First-principles data

PBEsol predicts that monoclinic CuCoP2O7 [C2] (P = 16 GPa) has a unit-cell parameter a of 6.295 Å, a lattice parameter b of 7.960 Å, a length of lattice vector c of 4.339 Å, a density of 4.649 g/cm³, a mean nearest-neighbor separation of 1.594 Å and a smallest first-neighbour distance of cobalt of 1.905 Å. PET-OMat-S (machine-learned potential) gives tetragonal NiCuZn2Se4 [I-42m] an incompressibility of 60 GPa. HISS predicts that orthorhombic CoIn2 [Fddd] has a calculated bandgap energy of 0.00 eV. BEEF-vdW predicts that monoclinic Ti3Ni3PtSb4 [Cm] (using the Ti3Ni3PtBi4 cell parameters) has a reciprocal of the direction-averaged inverse hole effective mass of 0.797 m_e. LDA predicts that tetragonal carbon dioxide (CO2) [P4_2/mnm] has an electron effective mass of 1.06 m_e. HSE06 gives ZrTa2SiC4 [P3m1] an incompressibility of 191 GPa. PBEsol predicts that double perovskite Ba2MgUO6 ((111) in-plane biaxial strain of +1%) has a wavenumber of the lowest-lying optical phonon at the Brillouin zone centre (negative if imaginary) of -77.42 cm-1, a ⟨ε∞⟩ of 4.405, a n_avg (long-wavelength limit, mean over directions) of 2.099 and a double refraction (ne − no) of -0.004. PBEsol predicts that tetragonal BaCaMo2O8 [I-4] has a Debye temperature (elastic) of 330.5 K. PET-OMAD-S (machine-learned potential) gives tetragonal Sc2PdCu [P4/mmm] an incompressibility of 101 GPa. evGW0@r²SCAN gives Ga4AlInN6 [Cmmm] a calculated Eg (direct) of 2.480 eV. PBEsol gives rhombohedral BaAl2TiO6 [R32] a wavenumber of the lowest-lying optical phonon at the Brillouin zone centre (negative if imaginary) of -322.3 cm-1. HSE06 predicts that tetragonal Li2HgSiSe4 [I-42m] has an electron effective mass of 0.19 m_e. PBEsol gives rhombohedral Pb7S5SeTe [R3m] a volume per atom of 27.1 Å³/atom. r²SCAN+D3(BJ) gives triclinic C8H5BrN2O6 [P-1] a volume per atom of 11.1 Å³/atom. BEEF-vdW predicts that tetragonal Sc2CrNi9 [P4/mmm] (ε_[001] = +0.5%, uniaxial) has a D(E) averaged from about 0.4 eV below to about 0.4 eV above EF of 1.009 states/eV per atom, a spin polarisation of the electronic states near the Fermi level of 33.48 %, a max. atomic spin moment ms of 1.731 μB, an E_strain of 0.153 meV per atom and an axial stress under uniaxial loading (tensile positive) of 0.708 GPa. PBEsol+DMFT predicts that LaCo [P63/mmc] (-1% biaxial strain in the (0001) plane) has a largest long-lived d-shell local moment in the paramagnetic state of 0.429 μB, a maximum equal-time d-shell moment of 1.466 μB and a quasiparticle mass enhancement factor m*/mb of 1.769.